First-principles data

[r2SCAN+rVV10] K(100) on a KMgF3(100) substrate: shortest nearest-neighbor distance across the interface = 2.77 angstrom, dipole potential step across the interface = 0.850 eV
[r2SCAN+rVV10] P4/mbm Ta3B2(100) on P42/mnm TiO2(110): shortest nearest-neighbor distance across the interface = 1.46 angstrom, dipole potential step across the interface = -0.980 eV
[r2SCAN+rVV10] TbHg(110) on an AlNbO4(110) substrate: shortest nearest-neighbor distance across the interface = 2.29 angstrom, dipole potential step across the interface = -0.0777 eV
[r2SCAN+rVV10] Fm-3m Al(111) on Fm-3m RbBr(100): shortest nearest-neighbor distance across the interface = 3.36 angstrom, dipole potential step across the interface = 0.762 eV
[r2SCAN+rVV10] P41212 SiO2(100) on Fd-3m C(110), fit 3: shortest nearest-neighbor distance across the interface = 1.42 angstrom
[r2SCAN+rVV10] Tm(10-11) on a CaO(100) substrate: shortest nearest-neighbor distance across the interface = 2.26 angstrom, dipole potential step across the interface = 3.06 eV
[r2SCAN+rVV10] ZrW2(110) on a PbSe(110) substrate: shortest nearest-neighbor distance across the interface = 2.56 angstrom, dipole potential step across the interface = 0.0633 eV
[r2SCAN+rVV10] HfTe3(001) on a PbF4(001) substrate: shortest nearest-neighbor distance across the interface = 2.89 angstrom, dipole potential step across the interface = -3.54 eV
[r2SCAN+rVV10] TiRe(110) on a SrO(100) substrate: shortest nearest-neighbor distance across the interface = 1.98 angstrom, dipole potential step across the interface = 3.59 eV
[r2SCAN+rVV10] Pt2B(0001) on a LiTaO3(11-20) substrate: shortest nearest-neighbor distance across the interface = 2.04 angstrom, dipole potential step across the interface = 0.717 eV
[r2SCAN+rVV10] Ag(100) on a Cu2CdGeTe4(001) substrate: shortest nearest-neighbor distance across the interface = 2.64 angstrom, dipole potential step across the interface = -0.159 eV
[r2SCAN+rVV10] NbC(100) on an AlN(10-10) substrate: shortest nearest-neighbor distance across the interface = 2.27 angstrom, dipole potential step across the interface = -0.454 eV
[r2SCAN+rVV10] Pt(111) on a La2O2S(01-11) substrate: shortest nearest-neighbor distance across the interface = 2.07 angstrom, dipole potential step across the interface = 2.04 eV
[r2SCAN+rVV10] Fm-3m Pt(100) on Fm-3m MgS(100): shortest nearest-neighbor distance across the interface = 2.37 angstrom, dipole potential step across the interface = 2.29 eV
[r2SCAN+rVV10] Zr3Al3C5(0001) on a BAs(110) substrate, lattice match 3: shortest nearest-neighbor distance across the interface = 2.13 angstrom, dipole potential step across the interface = -2.41 eV
[r2SCAN+rVV10] LiF(100) on a Cu3VSe4(100) substrate: shortest nearest-neighbor distance across the interface = 1.93 angstrom
[r2SCAN+rVV10] Cs(110) on a 4H SiC(11-20) substrate: shortest nearest-neighbor distance across the interface = 3.19 angstrom, dipole potential step across the interface = -2.23 eV
[r2SCAN+rVV10] Pt(110) on a V2MoO8(010) substrate: shortest nearest-neighbor distance across the interface = 2.03 angstrom, dipole potential step across the interface = -0.665 eV
[r2SCAN+rVV10] P21/m HfTe3(001) on P42/mnm SnO2(100): shortest nearest-neighbor distance across the interface = 3.08 angstrom, dipole potential step across the interface = -1.36 eV
[r2SCAN+rVV10] Mo(100) on a BaNiF6(10-10) substrate: shortest nearest-neighbor distance across the interface = 2.04 angstrom, dipole potential step across the interface = -3.15 eV
[r2SCAN+rVV10] YGe3(010) on a BaS(100) substrate: shortest nearest-neighbor distance across the interface = 2.50 angstrom, dipole potential step across the interface = 1.61 eV
[r2SCAN+rVV10] HfTe2(0001) on an AlAs(111)A substrate, lattice match 2: shortest nearest-neighbor distance across the interface = 2.83 angstrom, dipole potential step across the interface = 0.118 eV
[r2SCAN+rVV10] Cr2AlC(0001) on an InSe(0001) [P63/mmc] substrate: shortest nearest-neighbor distance across the interface = 2.31 angstrom, dipole potential step across the interface = -0.454 eV
[r2SCAN+rVV10] P63/mmc AuSn(10-10) on Pm-3m BaSnO3(110), fit 2: shortest nearest-neighbor distance across the interface = 2.03 angstrom, dipole potential step across the interface = -0.124 eV